Calculations on the V(Rh)⁰ defect (5-fold site) in MgLa₂Rh₃Ge₄ [No. 115] (30-atom cell, from the pure elements) with PBEsol yield a formation energy of 1.70 eV.

Calculations on the V(Zn)⁰ defect (site 3 of 4) in HfTi₃Zn₈ [No. 156] (36-atom cell, from the pure elements) with vdW-DF2 (remark: doubtful: it includes the strain energy of another functional's geometry) yield a formation energy of 0.52 eV.

Calculations on the V(La)⁰ defect (17-fold site) in La₅Si₃O [No. 69] (36-atom cell, from the pure elements) with r²SCAN+SOC (remark: doubtful: it includes the strain energy of another functional's geometry) yield a formation energy of 1.97 eV.

Calculations on the V(Se)⁰ defect in LiAgAl₂Se₄ [No. 82] (32-atom cell, from the pure elements) with r2SCAN yield a formation energy of 3.55 eV.

With HSE06, we obtain for a neutral Zr vacancy (site 1 of 2) in Hf3Zr2N5 [Cm] (30-atom cell, from the pure elements) (remark: doubtful: it includes the strain energy of another functional's geometry) a formation energy of 3.12 eV.

Calculations on the V(Co)⁰ defect in Co₈NiB₂Si₄ [No. 121] (30-atom cell, from the pure elements) with LDA (remark: doubtful: it includes the strain energy of another functional's geometry) yield a formation energy of 1.54 eV.

Calculations on a neutral In vacancy (site 3 of 7) in In7AlN8 [P3m1] (48-atom cell, from the pure elements) with MS-PBEl (remark: doubtful: it includes the strain energy of another functional's geometry) yield a formation energy of 5.64 eV.

Calculations on the V(S)⁰ defect (site 2 of 4) in W₂S₂SeTe [No. 156] (36-atom cell, from the pure elements) with r2SCAN (remark: doubtful: it includes the strain energy of another functional's geometry) yield a formation energy of 3.69 eV.

Calculations on a neutral Se vacancy in Sc5Se4 [I4/m] (27-atom cell, Sc-rich) with HSE06 (remark: doubtful: it includes the strain energy of another functional's geometry) yield a formation energy of 1.37 eV.

Calculations on the Cu(Pd)⁰ defect in Pd₂CuIn [No. 123] (32-atom cell, from the pure elements) with HSE06 (remark: doubtful: it includes the strain energy of another functional's geometry) yield a formation energy of 1.10 eV.

With PBEsol, we obtain for the Ga(Cu)⁰ defect in Hf₂FeIr₂CuGa₂ [No. 115] (32-atom cell, from the pure elements) a formation energy of 0.42 eV.

Calculations on the V(Ge)⁰ defect (site 5 of 11) in Ge₁₁SiC₄ [No. 6] (48-atom cell, from the pure elements) with MACE-MPA-0 (machine-learned potential) yield a formation energy of -0.20 eV.

With SevenNet-0+D3(BJ) (machine-learned potential), we obtain for a neutral H interstitial in CsB3H8 [Cmcm] (72-atom cell, from the pure elements) a formation energy of 0.38 eV.

With HSE06, we obtain for the P(Ga)⁰ defect (site 1 of 6) in Ga₆P₄AsSb [No. 6] (24-atom cell, from the pure elements) (remark: doubtful: it includes the strain energy of another functional's geometry) a formation energy of 3.05 eV.

With r²SCAN+D4, we obtain for the V(As)⁰ defect (site 2 of 4) in In₆NPAs₄ [No. 6] (24-atom cell, from the pure elements) a formation energy of 2.40 eV.

Calculations on the V(Ga)⁰ defect in ZnGaBi [No. 216] (24-atom cell, from the pure elements) with mBEEF (remark: doubtful: it includes the strain energy of another functional's geometry) yield a formation energy of 0.07 eV.